Simulation summary

r2SCAN shifted to the HSE06 gap gives Fe2Sm2O3Se2 (I4/mmm, tetragonal) a refractive index perpendicular to the c axis at 589 nm of 2.51 and a refractive index at 589 nm for light polarized along c of 2.29. r2SCAN shifted to the HSE06 gap predicts that GaSnF5 (Immm) has a refractive index along the a axis at 589 nm of 1.66, an index of refraction for b-polarized light (589 nm) of 1.65 and a refractive index at 589 nm for light polarized along c of 1.66. r2SCAN+rVV10 shifted to the HSE06 gap predicts that C6H5N3O (P21/c, monoclinic) has an index of refraction for b-polarized light (589 nm) of 1.83, a real part of the refractive index at 589 nm with the electric field 14° off the a axis of 1.86 and a RI at 589 nm (41° from the c axis) of 1.98. r2SCAN shifted to the HSE06 gap predicts that KNa2O2H (I4mm, tetragonal) has a refractive index perpendicular to the c axis at 589 nm of 1.62 and a refractive index at 589 nm for light polarized along c of 1.67. r2SCAN shifted to the HSE06 gap predicts that AgTeO3 (P21/c, monoclinic) has a refractive index along the a axis at 589 nm of 2.09, a refractive index at 589 nm for light polarized along c of 2.20 and an index of refraction for b-polarized light (589 nm) of 2.21. r2SCAN shifted to the HSE06 gap predicts that ScPaCa2P4 (P2/m, monoclinic) has an index of refraction at 589 nm almost perpendicular to the ab-plane of 3.54, a real part of the refractive index at 589 nm with the electric field 6° off the a axis of 4.04 and an index of refraction for b-polarized light (589 nm) of 3.83. r2SCAN+rVV10 shifted to the HSE06 gap predicts that Pb2O3 (Cmcm, orthorhombic) has a refractive index along the a axis at 589 nm of 2.79, an index of refraction for b-polarized light (589 nm) of 2.88 and a refractive index at 589 nm for light polarized along c of 2.75. r2SCAN+rVV10 shifted to the HSE06 gap gives SrCa2Cl6 (P-31m) a refractive index perpendicular to the c axis at 589 nm of 1.68 and a refractive index at 589 nm for light polarized along c of 1.66. r2SCAN+rVV10 shifted to the HSE06 gap gives P4S3 (Pnma, orthorhombic) a refractive index along the a axis at 589 nm of 2.52, an index of refraction for b-polarized light (589 nm) of 2.46 and a refractive index at 589 nm for light polarized along c of 2.58. r2SCAN shifted to the HSE06 gap predicts that Rb3Tl3SnO8 (R-3m) has a refractive index perpendicular to the c axis at 589 nm of 2.14 and a refractive index at 589 nm for light polarized along c of 1.98. r2SCAN+rVV10 shifted to the HSE06 gap predicts that SrBaSiS4 (P21/m, monoclinic) has an index of refraction for b-polarized light (589 nm) of 2.20, a RI at 589 nm (almost normal to the bc plane) of 2.21 and a RI at 589 nm (9° from the c axis) of 2.25. r2SCAN+rVV10 shifted to the HSE06 gap predicts that C22H18F4I2N2S2 (P-1) has a RI at 589 nm (35° from the c axis) of 1.69, a n (λ = 589 nm, E at 14° to b) of 1.98 and a real part of the refractive index at 589 nm with the electric field 23° off the a axis of 2.05. r2SCAN+rVV10 shifted to the HSE06 gap gives PtTl2I4 (P4/mmm, tetragonal) a refractive index perpendicular to the c axis at 589 nm of 2.58 and a refractive index at 589 nm for light polarized along c of 2.31. r2SCAN+U shifted to the HSE06 gap gives MgFe4P4O16 (P1, triclinic) a real part of the refractive index at 589 nm with the electric field 41° off the a axis of 1.66, a RI (λ = 589 nm, close to the ac-plane normal) of 1.69 and a RI at 589 nm (36° from the c axis) of 1.75. r2SCAN shifted to the HSE06 gap gives RbBaPuO4 (I4mm) a refractive index perpendicular to the c axis at 589 nm of 1.97 and a refractive index at 589 nm for light polarized along c of 2.05. r2SCAN shifted to the HSE06 gap predicts that SnCs (I41/acd, tetragonal) has a refractive index perpendicular to the c axis at 589 nm of 3.94 and a refractive index at 589 nm for light polarized along c of 3.88. r2SCAN+rVV10 shifted to the HSE06 gap predicts that YCl2F (Immm, orthorhombic) has a refractive index along the a axis at 589 nm of 1.78, an index of refraction for b-polarized light (589 nm) of 1.61 and a refractive index at 589 nm for light polarized along c of 1.72. r2SCAN+rVV10 shifted to the HSE06 gap gives CsNpGeI6 (C2) a RI at 589 nm (4° from the c axis) of 2.03, an index of refraction for b-polarized light (589 nm) of 2.09 and a RI at 589 nm (almost normal to the bc plane) of 2.12. r2SCAN shifted to the HSE06 gap predicts that InZnON (Pmc21, orthorhombic) has a refractive index along the a axis at 589 nm of 2.44, an index of refraction for b-polarized light (589 nm) of 2.42 and a refractive index at 589 nm for light polarized along c of 2.44. r2SCAN+rVV10 shifted to the HSE06 gap predicts that Cd2KCsAs2 (P4mm, tetragonal) has a refractive index perpendicular to the c axis at 589 nm of 3.48 and a refractive index at 589 nm for light polarized along c of 3.38. r2SCAN shifted to the HSE06 gap predicts that Ga2KRbH8 (R-3, rhombohedral) has a refractive index perpendicular to the c axis at 589 nm of 1.64 and a refractive index at 589 nm for light polarized along c of 1.63. r2SCAN shifted to the HSE06 gap gives Cu2AgPS4 (I-42m, tetragonal) a refractive index perpendicular to the c axis at 589 nm of 2.93 and a refractive index at 589 nm for light polarized along c of 2.95. r2SCAN+rVV10 shifted to the HSE06 gap predicts that BiAcCaTe (R3m, rhombohedral) has a refractive index perpendicular to the c axis at 589 nm of 3.56 and a refractive index at 589 nm for light polarized along c of 3.55. r2SCAN+rVV10 shifted to the HSE06 gap gives HfBaBr6 (C2/m, monoclinic) an index of refraction for b-polarized light (589 nm) of 1.99, an index of refraction at 589 nm almost perpendicular to the ab-plane of 2.01 and a real part of the refractive index at 589 nm with the electric field 7° off the a axis of 2.05.